Relaxed structures from a DFT study of these cases:
- a 2-atom Co cluster on α-cristobalite SiO2(101) with 2.4 OSiMe3 and 2.4 OH per nm²
- a single Co adatom on α-cristobalite SiO2(101) with 2.4 OSiMe3 and 2.4 OH per nm²
- a 3-atom Co cluster on α-cristobalite SiO2(101) with 2.4 OSiMe3 and 2.4 OH per nm²
- a 4-atom Co cluster on α-cristobalite SiO2(101) with 2.4 OSiMe3 and 2.4 OH per nm²
- a 5-atom Co cluster on α-cristobalite SiO2(101) with 2.4 OSiMe3 and 2.4 OH per nm²
- a 6-atom Co cluster on α-cristobalite SiO2(101) with 2.4 OSiMe3 and 2.4 OH per nm²

They can include metastable forms and reference structures, such as a clean host or a free molecule. Learned potentials proposed many of the starting structures, and made any amorphous part.

A slab (C12Co5H48O64Si36, net moment 11 μB), relaxed in rev-vdW-DF2 with the first 40 atoms held:
165
Lattice="12.8567 0 0 -2.0524 12.6918 0 0 0 30.6" pbc="T T F"
H 7.08 2.814 2
H 3.353 5.987 2
H -0.375 9.16 2
H 8.755 12.333 2
H 1.73 0.184 2.474
H 10.859 3.357 2.474
H 7.132 6.53 2.474
H 3.405 9.703 2.474
O 5.86 1.102 3.332
O 2.133 4.275 3.332
O 11.262 7.448 3.332
O 7.535 10.621 3.332
Si 6.589 2.542 3.355
Si 2.862 5.715 3.355
Si -0.866 8.888 3.355
Si 8.264 12.061 3.355
Si 2.254 0.294 3.843
O 9.266 0.518 3.774
Si 11.383 3.467 3.843
O 5.539 3.691 3.774
Si 7.656 6.64 3.843
O 1.812 6.864 3.774
Si 3.929 9.813 3.843
O 10.942 10.037 3.774
O 0 2.816 3.898
O 9.129 5.989 3.898
O 5.402 9.162 3.898
O 1.675 12.335 3.898
Si 5.232 0.017 4.345
O 2.383 1.84 4.29
Si 1.505 3.19 4.345
O 11.512 5.013 4.29
Si 10.634 6.363 4.345
O 7.785 8.186 4.29
Si 6.907 9.536 4.345
O 4.058 11.358 4.29
O 7.806 2.577 4.414
O 4.078 5.75 4.414
O 0.351 8.923 4.414
O 9.48 12.096 4.414
Si 9.106 1.722 4.847
O 10.42 2.673 4.891
Si 5.377 4.887 4.868
O 6.689 5.845 4.891
Si 1.65 8.06 4.861
O 2.96 9.021 4.895
Si 10.778 11.232 4.872
O -0.763 12.186 4.893
O 10.675 7.015 5.835
O 5.293 0.626 5.855
O 1.568 3.815 5.851
O 6.895 10.141 5.872
O 8.872 1.119 6.326
O 1.43 7.442 6.345
O 5.16 4.278 6.358
O 10.552 10.647 6.373
O 0.413 1.916 7.25
O 9.431 5.152 7.202
Si 4.772 0.263 7.346
Si 1.061 3.406 7.338
Si 10.142 6.612 7.314
O 5.715 8.307 7.344
O 2.003 11.488 7.295
Si 6.407 9.776 7.389
O 11.053 0.56 7.745
Si 9.575 1.223 7.782
O 3.663 1.354 7.806
O 7.303 3.703 7.846
Si 5.813 4.357 7.848
O -0.083 4.455 7.827
Si 2.073 7.502 7.836
O 9.052 7.699 7.825
O 3.56 6.863 7.864
O -0.183 10.071 7.865
Si -1.684 10.705 7.878
O 5.329 10.862 7.956
Si 12.531 0.931 8.321
O 9.725 2.761 8.302
Si 8.815 4.11 8.294
Si 1.332 10.42 8.311
O 5.978 0.303 8.432
O 2.268 3.478 8.427
O 5.955 5.893 8.367
O 11.38 6.62 8.363
Si 5.05 7.255 8.404
O 2.184 9.047 8.354
O 7.656 9.829 8.432
O -1.541 12.232 8.433
O 8.63 0.4 8.791
Si -0.214 5.718 8.844
O 1.127 6.644 8.832
Si 3.545 2.57 8.886
O 4.875 3.507 8.865
Si 8.91 8.91 8.908
O 10.251 9.838 8.889
Si 5.246 12.171 8.923
O 12.495 1.586 9.812
O 8.905 4.719 9.807
H 12.157 2.492 9.917
O 5.102 7.829 9.912
O 1.404 10.989 9.876
H 8.35 5.488 10.022
H 1.1 11.896 10.076
O 3.341 1.929 10.357
O -0.431 5.176 10.358
O 8.691 8.294 10.382
H 4.356 8.208 10.46
O 5.166 11.872 10.519
H 7.713 2.437 10.616
H -0.21 8.245 10.607
H 10.928 7.936 10.947
H 6.1 1.887 11.109
H 8.1 12.104 11.129
H 10.079 1.175 11.183
H 6.556 6.216 11.205
H 6.099 9.635 11.183
C 7.155 1.924 11.412
H 3.76 4.833 11.385
C -0.916 7.845 11.353
H 1.958 6.41 11.53
Co 2.275 9.891 11.467
H 0.864 3.353 11.624
Si 7.842 0.211 11.717
C 9.722 0.262 11.679
Si -0.442 6.094 11.771
Si 3.168 2.462 11.95
H 5.178 3.918 11.923
Si 7.974 8.153 11.889
C 7.22 6.452 12.049
C 4.106 4.077 12.107
C 6.695 9.496 12.098
H 0.836 1.668 12.182
H 7.974 5.659 12.165
H -0.828 8.49 12.242
H 7.234 2.547 12.318
C 1.344 2.636 12.305
C 1.319 6.199 12.422
H 7.189 10.435 12.371
Co 4.193 9.911 12.528
H 10.27 5.139 12.565
Co 2.772 7.954 12.592
H 10.141 0.251 12.698
H 3.492 0.146 12.827
H 1.702 5.308 12.93
H 4.97 1.107 13.024
C 11.295 5.195 12.96
H 6.586 6.436 12.952
H 6.051 9.162 12.95
C 3.875 1.152 13.07
H 11.654 4.165 13.111
H 4 4.51 13.115
H 9.767 9.386 13.108
H 1.29 7.055 13.169
C 9.226 8.438 13.247
H 1.187 2.976 13.341
H 9.964 7.633 13.341
H 4.211 11.664 13.303
C 5.194 12.219 13.363
Co 1.97 9.967 13.663
H 11.266 5.69 13.943
H 5.94 11.594 13.871
H 7.003 0.351 14.055
H 3.594 1.361 14.115
H 8.679 8.502 14.203
Co 3.594 8.724 14.438

A slab (C12Co6H48O64Si36, net moment 14 μB), relaxed in r2SCAN+rVV10 with the first 40 atoms held:
166
Lattice="12.8567 0 0 -2.0524 12.6918 0 0 0 30.6" pbc="T T F"
H 7.08 2.814 2
H 3.353 5.987 2
H -0.375 9.16 2
H 8.755 12.333 2
H 1.73 0.184 2.474
H 10.859 3.357 2.474
H 7.132 6.53 2.474
H 3.405 9.703 2.474
O 5.86 1.102 3.332
O 2.133 4.275 3.332
O 11.262 7.448 3.332
O 7.535 10.621 3.332
Si 6.589 2.542 3.355
Si 2.862 5.715 3.355
Si -0.866 8.888 3.355
Si 8.264 12.061 3.355
Si 2.254 0.294 3.843
O 9.266 0.518 3.774
Si 11.383 3.467 3.843
O 5.539 3.691 3.774
Si 7.656 6.64 3.843
O 1.812 6.864 3.774
Si 3.929 9.813 3.843
O 10.942 10.037 3.774
O 0 2.816 3.898
O 9.129 5.989 3.898
O 5.402 9.162 3.898
O 1.675 12.335 3.898
Si 5.232 0.017 4.345
O 2.383 1.84 4.29
Si 1.505 3.19 4.345
O 11.512 5.013 4.29
Si 10.634 6.363 4.345
O 7.785 8.186 4.29
Si 6.907 9.536 4.345
O 4.058 11.358 4.29
O 7.806 2.577 4.414
O 4.078 5.75 4.414
O 0.351 8.923 4.414
O 9.48 12.096 4.414
Si 9.107 1.728 4.827
Si 5.375 4.891 4.848
Si 1.647 8.064 4.844
O 10.414 2.673 4.864
O 6.68 5.845 4.866
O 2.953 9.017 4.87
Si 10.777 11.236 4.855
O -0.77 12.184 4.866
O 5.303 0.604 5.85
O 1.588 3.817 5.83
O 10.677 7.01 5.826
O 6.868 10.133 5.863
O 8.89 1.144 6.304
O 5.173 4.287 6.331
O 1.418 7.462 6.323
O 10.568 10.665 6.354
O 9.466 5.123 7.141
O 0.491 1.871 7.188
Si 4.822 0.217 7.338
Si 1.106 3.362 7.297
Si 10.176 6.57 7.297
O 2.084 11.437 7.294
O 5.754 8.292 7.351
Si 6.431 9.758 7.384
O 11.084 0.63 7.693
Si 9.595 1.238 7.746
O 3.706 1.283 7.805
O 7.314 3.748 7.808
O -0.047 4.377 7.791
Si 5.816 4.352 7.812
O 3.556 6.889 7.773
Si 2.06 7.48 7.802
O -0.161 10.131 7.821
Si -1.671 10.711 7.85
O 9.107 7.635 7.86
O 5.381 10.817 8.02
Si 8.825 4.121 8.244
Si 12.562 0.945 8.267
O 9.695 2.761 8.287
O 5.904 5.876 8.346
O 11.426 6.53 8.314
O 7.727 9.8 8.346
Si 1.351 10.403 8.288
O 6.038 0.266 8.395
O 2.324 3.434 8.353
Si 5.027 7.243 8.353
O 2.131 9.003 8.363
O -1.581 12.223 8.424
O 8.682 0.358 8.715
Si 3.582 2.53 8.83
O 4.911 3.45 8.796
Si -0.175 5.638 8.795
O 1.153 6.565 8.767
O 10.297 9.795 8.832
Si 8.953 8.892 8.871
Si 5.297 12.162 8.925
O 12.552 1.659 9.721
O 8.932 4.795 9.716
H 12.268 2.578 9.795
O 1.416 10.999 9.834
H 8.333 5.517 9.931
O 5.007 7.816 9.854
H 1.112 11.902 10.006
H 7.316 2.204 10.221
O 3.351 1.926 10.299
O -0.38 5.048 10.279
H 4.214 8.106 10.36
O 8.675 8.353 10.353
O 5.241 11.972 10.529
H -0.27 8.035 10.639
H 8.132 11.813 10.674
H 10.861 7.699 10.847
H 10.517 0.818 10.97
H 6.586 6.193 11.02
H 3.565 4.873 11.117
C 7.699 2.053 11.233
H 5.932 9.426 11.229
C -1.018 7.614 11.319
H 8.562 2.713 11.352
C 7.945 12.636 11.368
Co 2.189 9.991 11.499
Si 8.162 0.272 11.585
H 5.078 4.129 11.619
H 0.838 3.117 11.726
Si -0.563 5.864 11.727
Si 7.949 8.112 11.822
H 6.928 2.397 11.927
Si 3.241 2.516 11.854
C 4.015 4.211 11.862
H 1.835 6.267 11.855
C 7.209 6.406 11.892
H 7.954 5.618 12.018
H 10.108 4.827 12.134
C 6.611 9.377 12.089
H 1.075 1.437 12.19
H -1.003 8.244 12.211
C 1.449 2.453 12.338
H 7.023 10.366 12.274
H 8.418 12.386 12.321
H 5.114 1.035 12.4
Co 4.168 9.443 12.542
C 1.087 5.917 12.595
C 11.04 4.9 12.698
Co 2.454 8.053 12.688
H 3.931 4.704 12.834
H 6.541 6.358 12.758
C 4.206 1.341 12.925
H 11.406 3.884 12.87
H 1.448 4.974 12.999
H 6.092 9.047 13.015
H 3.605 0.442 13.122
H 9.732 9.281 13.089
C 9.175 8.347 13.199
H 9.893 7.532 13.273
H 1.306 2.714 13.39
H 1.017 6.632 13.433
Co 2.857 11.15 13.443
C 5.702 12.661 13.378
H 6.725 0.226 13.641
Co 1.134 9.735 13.614
H 10.83 5.347 13.671
H 5.893 11.65 13.736
H 8.402 0.65 13.945
H 4.489 1.78 13.883
H 8.629 8.396 14.145
Co 3.183 9.149 14.563

A slab (C12Co6H48O64Si36, net moment 12 μB), relaxed in r2SCAN+rVV10 with the first 40 atoms held:
166
Lattice="12.8567 0 0 -2.0524 12.6918 0 0 0 30.6" pbc="T T F"
H 7.08 2.814 2
H 3.353 5.987 2
H -0.375 9.16 2
H 8.755 12.333 2
H 1.73 0.184 2.474
H 10.859 3.357 2.474
H 7.132 6.53 2.474
H 3.405 9.703 2.474
O 5.86 1.102 3.332
O 2.133 4.275 3.332
O 11.262 7.448 3.332
O 7.535 10.621 3.332
Si 6.589 2.542 3.355
Si 2.862 5.715 3.355
Si -0.866 8.888 3.355
Si 8.264 12.061 3.355
Si 2.254 0.294 3.843
O 9.266 0.518 3.774
Si 11.383 3.467 3.843
O 5.539 3.691 3.774
Si 7.656 6.64 3.843
O 1.812 6.864 3.774
Si 3.929 9.813 3.843
O 10.942 10.037 3.774
O 0 2.816 3.898
O 9.129 5.989 3.898
O 5.402 9.162 3.898
O 1.675 12.335 3.898
Si 5.232 0.017 4.345
O 2.383 1.84 4.29
Si 1.505 3.19 4.345
O 11.512 5.013 4.29
Si 10.634 6.363 4.345
O 7.785 8.186 4.29
Si 6.907 9.536 4.345
O 4.058 11.358 4.29
O 7.806 2.577 4.414
O 4.078 5.75 4.414
O 0.351 8.923 4.414
O 9.48 12.096 4.414
Si 9.104 1.727 4.828
Si 5.375 4.891 4.845
Si 1.647 8.064 4.843
O 10.413 2.671 4.864
O 6.68 5.845 4.865
O 2.952 9.018 4.868
Si 10.779 11.236 4.855
O -0.772 12.188 4.865
O 5.267 0.614 5.847
O 1.574 3.81 5.838
O 10.687 7.017 5.821
O 6.886 10.143 5.856
O 8.877 1.144 6.306
O 5.178 4.277 6.323
O 1.43 7.462 6.324
O 10.605 10.649 6.353
O 9.558 5.094 7.151
O 0.571 1.858 7.255
Si 1.157 3.36 7.33
Si 10.228 6.559 7.298
O 5.805 8.277 7.333
Si 4.871 0.223 7.36
Si 6.476 9.744 7.375
O 2.166 11.43 7.36
O 11.134 0.639 7.576
Si 9.639 1.216 7.721
O 7.368 3.745 7.728
O 3.606 6.878 7.718
Si 5.868 4.34 7.782
Si 2.111 7.471 7.787
O -0.099 10.145 7.83
Si -1.624 10.686 7.845
O 3.76 1.251 7.915
O 0.003 4.352 7.874
O 9.134 7.588 7.879
O 5.426 10.794 8.022
Si 8.865 4.098 8.224
O 6.164 0.312 8.318
Si 12.575 0.914 8.258
O 9.721 2.729 8.297
O 2.41 3.45 8.342
O 5.961 5.863 8.313
O 11.499 6.55 8.288
Si 5.071 7.221 8.319
O 7.786 9.787 8.315
Si 1.411 10.387 8.329
O 2.191 8.985 8.362
O -1.576 12.193 8.432
O 8.801 0.296 8.726
O 4.994 3.439 8.789
Si -0.121 5.658 8.82
O 1.226 6.551 8.766
O 10.355 9.744 8.813
Si 3.648 2.55 8.876
Si 8.993 8.869 8.862
Si 5.371 12.16 8.888
O 12.444 1.565 9.734
O 8.911 4.752 9.71
H 12.097 2.459 9.82
O 5.034 7.773 9.827
H 8.349 5.514 9.885
O 1.466 10.939 9.891
H 1.087 11.805 10.09
H 7.675 2.445 10.284
O -0.361 5.162 10.33
H 4.237 8.086 10.315
O 8.7 8.351 10.348
O 3.418 2.05 10.386
O 5.232 11.971 10.483
H -0.232 8.137 10.601
H 10.884 7.876 10.791
H 6.063 2.047 10.873
H 3.317 5.111 10.858
H 10.132 0.505 11.013
C 7.119 2.069 11.144
H 6.59 6.267 11.119
H 5.885 9.394 11.203
C -1.008 7.766 11.279
H 4.876 4.482 11.385
H 0.727 3.325 11.514
Si 7.73 0.388 11.648
Co 2.243 10.021 11.64
C 3.818 4.548 11.652
Si -0.603 6.018 11.742
Si 3.139 2.824 11.845
Si 7.969 8.197 11.827
C 9.568 0.455 11.946
H 0.993 1.667 12.046
H 7.253 2.794 11.952
H 1.788 6.427 11.967
C 7.24 6.491 11.968
C 6.635 9.474 11.999
H 7.031 10.488 11.966
H 10.087 4.915 12.05
H 7.997 5.711 12.07
C 1.316 2.701 12.186
H -0.982 8.421 12.154
H 9.79 1.368 12.507
H 7.9 12.311 12.531
H 3.75 5.139 12.569
Co 4.169 9.013 12.56
C 10.97 5.057 12.676
C 0.997 6.124 12.695
Co 2.197 8.086 12.814
H 11.369 4.068 12.915
H 6.606 6.449 12.86
H 3.704 12.597 12.944
H 6.178 9.345 13.003
H 9.729 9.452 13.043
H 5.113 2.052 13.136
H 3.793 0.863 13.208
C 4.032 1.932 13.203
H 1.089 2.983 13.217
H 1.346 5.217 13.181
C 9.197 8.509 13.188
C 4.789 12.534 13.198
H 9.937 7.716 13.285
H 0.851 6.878 13.509
Co 3.291 10.868 13.529
H 5.132 11.507 13.455
H 10.672 5.531 13.613
Co 1.308 9.931 13.769
H 7.006 0.495 14.056
H 8.655 8.574 14.136
H 3.716 2.339 14.168
Co 3.206 8.884 14.678

A slab (C12Co6H48O64Si36, net moment 14 μB), relaxed in r2SCAN+rVV10 with the first 40 atoms held:
166
Lattice="12.8567 0 0 -2.0524 12.6918 0 0 0 30.6" pbc="T T F"
H 7.08 2.814 2
H 3.353 5.987 2
H -0.375 9.16 2
H 8.755 12.333 2
H 1.73 0.184 2.474
H 10.859 3.357 2.474
H 7.132 6.53 2.474
H 3.405 9.703 2.474
O 5.86 1.102 3.332
O 2.133 4.275 3.332
O 11.262 7.448 3.332
O 7.535 10.621 3.332
Si 6.589 2.542 3.355
Si 2.862 5.715 3.355
Si -0.866 8.888 3.355
Si 8.264 12.061 3.355
Si 2.254 0.294 3.843
O 9.266 0.518 3.774
Si 11.383 3.467 3.843
O 5.539 3.691 3.774
Si 7.656 6.64 3.843
O 1.812 6.864 3.774
Si 3.929 9.813 3.843
O 10.942 10.037 3.774
O 0 2.816 3.898
O 9.129 5.989 3.898
O 5.402 9.162 3.898
O 1.675 12.335 3.898
Si 5.232 0.017 4.345
O 2.383 1.84 4.29
Si 1.505 3.19 4.345
O 11.512 5.013 4.29
Si 10.634 6.363 4.345
O 7.785 8.186 4.29
Si 6.907 9.536 4.345
O 4.058 11.358 4.29
O 7.806 2.577 4.414
O 4.078 5.75 4.414
O 0.351 8.923 4.414
O 9.48 12.096 4.414
Si 9.105 1.725 4.833
Si 5.375 4.893 4.843
Si 1.648 8.065 4.848
O 10.412 2.672 4.862
O 6.681 5.844 4.864
O 2.954 9.017 4.866
Si 10.776 11.234 4.857
O -0.772 12.184 4.864
O 5.255 0.632 5.841
O 1.626 3.799 5.832
O 10.68 6.992 5.843
O 6.877 10.162 5.836
O 8.885 1.146 6.315
O 5.164 4.296 6.325
O 1.431 7.493 6.342
O 10.576 10.65 6.353
O 0.604 1.819 7.217
O 9.614 5.057 7.201
Si 4.89 0.169 7.34
Si 1.206 3.314 7.31
Si 10.279 6.525 7.339
O 5.902 8.219 7.31
Si 6.523 9.71 7.346
O 2.208 11.365 7.282
O 11.144 0.655 7.594
Si 9.635 1.189 7.739
O 7.379 3.769 7.677
O 3.63 6.955 7.699
O -0.104 10.137 7.747
O 0.058 4.318 7.824
Si 5.869 4.318 7.776
Si 2.113 7.485 7.807
Si -1.628 10.677 7.836
O 3.768 1.136 7.985
O 9.197 7.53 7.993
O 5.436 10.696 8.029
Si 12.599 0.912 8.249
Si 8.858 4.078 8.244
O 7.87 9.794 8.214
O 6.199 0.246 8.271
O 2.452 3.374 8.333
O 11.564 6.492 8.314
Si 5.105 7.218 8.306
Si 1.389 10.395 8.28
O 9.67 2.686 8.361
O 5.91 5.818 8.383
O 2.142 8.984 8.445
O -1.576 12.179 8.434
O 8.819 0.21 8.713
O 5.044 3.346 8.755
Si -0.052 5.586 8.819
O 1.279 6.505 8.774
O 10.395 9.723 8.835
Si 3.687 2.483 8.888
Si 9.013 8.877 8.884
Si 5.384 12.083 8.863
O 12.51 1.604 9.71
O 8.847 4.73 9.732
H 12.216 2.52 9.773
O 5.058 7.782 9.82
O 1.365 11.121 9.771
H 1.127 12.061 9.787
H 8.352 5.546 9.86
H 4.521 8.551 10.033
O -0.235 4.965 10.29
O 3.493 2.042 10.418
H 8.057 2.235 10.445
O 8.555 8.481 10.36
O 5.193 11.843 10.439
H 2.781 5.093 10.721
H 10.388 6.951 10.757
H 6.348 2.06 10.858
H 4.503 4.805 11.003
H -0.945 7.829 10.997
H 10.124 0.321 11.178
C 7.365 1.916 11.227
C 3.504 4.69 11.436
C 11.226 7.096 11.436
H 6.147 9.949 11.493
Si 7.717 0.151 11.694
H 0.736 2.872 11.685
Co 1.135 10.484 11.73
Si 3.209 2.892 11.836
H 10.146 4.013 11.807
Si -0.757 5.51 11.779
H 7.167 6.158 11.87
Si 8.084 8.432 11.949
C 7.483 12.658 12.028
H 7.523 2.589 12.075
H 5.622 8.396 12.139
C 6.393 9.164 12.208
H 7.767 11.625 12.224
H 1.372 1.348 12.277
C 1.482 2.438 12.347
H 3.469 5.313 12.332
H 8.874 6.065 12.34
H 10.088 9.854 12.281
H 1.383 6.55 12.363
H 10.858 7.527 12.365
C 10.992 4.19 12.476
C 7.959 6.643 12.453
H 11.525 3.247 12.611
H 3.566 12.466 12.811
H 9.825 0.562 12.898
C 0.682 5.889 12.895
H 5.414 2.536 12.962
C 9.334 9.417 12.952
C 4.611 12.268 13.123
C 4.362 2.37 13.192
H 1.241 5.022 13.244
Co 1.453 8.809 13.164
H 6.349 9.592 13.213
Co -0.55 9.868 13.161
H 4.775 11.192 13.263
H 1.259 2.731 13.375
H 4.222 1.316 13.456
H 10.598 4.486 13.452
H 7.652 6.585 13.501
H 8.869 10.24 13.496
Co 2.527 10.885 13.536
Co 0.493 11.838 13.551
H 9.847 8.8 13.695
H 0.306 6.431 13.77
H 6.85 0.094 14.065
H 4.12 2.957 14.083
Co 0.933 10.07 14.943

A slab (C12Co6H48O64Si36, net moment 14 μB), relaxed in r2SCAN+rVV10 with the first 40 atoms held:
166
Lattice="12.8567 0 0 -2.0524 12.6918 0 0 0 30.6" pbc="T T F"
H 7.08 2.814 2
H 3.353 5.987 2
H -0.375 9.16 2
H 8.755 12.333 2
H 1.73 0.184 2.474
H 10.859 3.357 2.474
H 7.132 6.53 2.474
H 3.405 9.703 2.474
O 5.86 1.102 3.332
O 2.133 4.275 3.332
O 11.262 7.448 3.332
O 7.535 10.621 3.332
Si 6.589 2.542 3.355
Si 2.862 5.715 3.355
Si -0.866 8.888 3.355
Si 8.264 12.061 3.355
Si 2.254 0.294 3.843
O 9.266 0.518 3.774
Si 11.383 3.467 3.843
O 5.539 3.691 3.774
Si 7.656 6.64 3.843
O 1.812 6.864 3.774
Si 3.929 9.813 3.843
O 10.942 10.037 3.774
O 0 2.816 3.898
O 9.129 5.989 3.898
O 5.402 9.162 3.898
O 1.675 12.335 3.898
Si 5.232 0.017 4.345
O 2.383 1.84 4.29
Si 1.505 3.19 4.345
O 11.512 5.013 4.29
Si 10.634 6.363 4.345
O 7.785 8.186 4.29
Si 6.907 9.536 4.345
O 4.058 11.358 4.29
O 7.806 2.577 4.414
O 4.078 5.75 4.414
O 0.351 8.923 4.414
O 9.48 12.096 4.414
Si 9.104 1.726 4.829
Si 5.372 4.891 4.848
Si 1.645 8.062 4.849
O 10.414 2.668 4.865
O 6.682 5.84 4.867
O 2.954 9.014 4.868
Si 10.776 11.236 4.856
O -0.77 12.184 4.867
O 5.291 0.64 5.834
O 1.599 3.804 5.837
O 10.715 6.995 5.835
O 6.898 10.119 5.868
O 8.864 1.141 6.303
O 5.13 4.302 6.33
O 1.415 7.469 6.334
O 10.557 10.665 6.352
O 9.523 5.066 7.088
O 0.549 1.831 7.202
O 2.147 11.398 7.223
Si 4.853 0.192 7.317
Si 1.152 3.328 7.311
Si 10.215 6.516 7.296
O 5.777 8.24 7.316
Si 6.469 9.701 7.379
O 11.097 0.651 7.617
Si 9.598 1.218 7.732
O 7.31 3.755 7.699
O 0.001 4.331 7.834
Si 5.807 4.334 7.795
O 3.55 6.904 7.782
Si 2.048 7.482 7.82
O -0.143 10.168 7.782
Si -1.673 10.691 7.845
O 3.724 1.201 7.872
O 9.122 7.558 7.86
O 5.413 10.754 8.013
Si 8.81 4.103 8.179
Si 1.371 10.423 8.246
O 6.107 0.249 8.322
Si 12.556 0.93 8.252
O 9.653 2.731 8.311
Si 5.03 7.232 8.347
O 2.378 3.39 8.359
O 5.874 5.843 8.385
O 11.432 6.451 8.357
O 2.113 9.004 8.393
O 7.753 9.717 8.359
O -1.632 12.191 8.456
O 8.747 0.283 8.711
O 4.961 3.386 8.786
Si -0.144 5.589 8.842
O 1.155 6.553 8.785
O 10.333 9.721 8.81
Si 3.623 2.482 8.863
Si 8.99 8.814 8.878
Si 5.334 12.12 8.881
O 8.843 4.819 9.633
O 12.48 1.655 9.698
H 12.241 2.588 9.74
H 8.259 5.567 9.795
O 5.03 7.824 9.848
O 1.45 11.101 9.756
H 1.179 12.019 9.902
H 4.331 8.411 10.197
O -0.315 4.968 10.32
O 3.415 1.914 10.351
O 8.764 8.261 10.364
H 8.099 2.384 10.454
O 5.211 11.919 10.472
H 6.434 2.066 10.946
H 6.514 6.174 10.921
H 10.925 7.587 10.89
H 2.638 4.886 11.02
H -0.197 7.778 11.025
H 8.106 11.879 11.042
H 10.29 0.936 11.134
H 6.288 9.775 11.075
H 4.37 4.598 11.238
C 7.478 1.981 11.255
Co 2.053 10.083 11.435
C -1.085 7.359 11.538
C 9.83 0.063 11.604
Si 7.966 0.22 11.624
H 9.804 4.489 11.604
C 3.381 4.418 11.672
H 0.622 2.491 11.805
Si -0.805 5.535 11.816
C 7.113 6.374 11.81
Si 7.936 8.048 11.798
Si 3.124 2.58 11.863
H 7.825 5.56 11.963
C 6.736 9.434 12.006
H 7.629 2.626 12.126
H 1.35 0.939 12.181
C 10.604 4.5 12.343
C 1.425 2.015 12.365
H 10.951 3.47 12.478
H -1.254 7.923 12.465
Co 3.163 8.424 12.486
H 7.239 10.278 12.48
H 3.351 4.931 12.636
H 8.187 12.673 12.615
H 6.418 6.356 12.656
H 5.913 9.126 12.664
Co 0.891 8.442 12.764
H 5.354 2.146 12.901
H 1.377 5.995 12.936
H 4.233 0.786 13.127
C 4.317 1.878 13.096
C 0.497 5.372 13.127
Co 3.457 10.501 13.216
H 0.828 4.346 13.282
H 10.204 4.831 13.304
C 9.085 8.121 13.262
H 9.725 9.006 13.251
C 5.226 12.388 13.28
H 4.143 12.574 13.331
H 1.256 2.175 13.433
H 9.713 7.238 13.378
Co 1.073 10.573 13.458
H 5.452 11.335 13.504
H 7.718 0.278 14.096
H 4.058 2.252 14.091
H 0.058 5.723 14.067
H 8.454 8.189 14.155
Co 2.356 9.04 14.539
